Calculated properties

crystal	symmetry	system	theory	remark	result
1L WSe2 in contact with Ga(010)	-	-	r2SCAN+rVV10	-	shift of the vacuum level caused by the 2D overlayer -0.292 eV
Al2Ca2O5/GaN	-	-	r2SCAN	a learned potential made the glass	insulator density 2.852 g/cc; ε_inf (insulator) 2.837
GaFe6V5	#71	-	r2SCAN+SOC	-	MAE per unit volume 0.19 MJ/m³; magnetocrystalline anisotropy field μ₀H_A 1.0 T
IrCo2Nb	#123	-	r2SCAN+SOC	-	Nb orbital moment for magnetization along the c axis -0.011 μB; Ir orbital moment for magnetization along the c axis 0.018 μB; orbital moment per Ir atom (M ∥ a) 0.011 μB
Au2CsSbSe4	#23	Mössbauer signal from 197Au nuclei	r2SCAN+rVV10	-	Au Mössbauer ΔE_Q -4.69 mm/s; V_zz(Au) -43.8 ×10²¹ V/m²; asymmetry parameter of the electric field gradient at Au 0.25
Ru2AgCsO8	#148	-	HSE06	-	magnitude of the largest Ru magnetic moment within atomic spheres 0.46 μB; magnitude of the largest O magnetic moment within atomic spheres 0.11 μB
IrRh2Mn	#119	-	r2SCAN+SOC	-	Mn orbital moment for magnetization along the c axis 0.025 μB; Mn orbital moment for magnetization along [110] 0.044 μB
Hg2TlKCl8	#2	-	r2SCAN+rVV10	-	V_zz(Hg) -47.4 ×10²¹ V/m²; asymmetry parameter of the electric field gradient at Hg 0.32; Hg quadrupolar coupling magnitude 444 MHz; max. NQR freq. (Hg) 226 MHz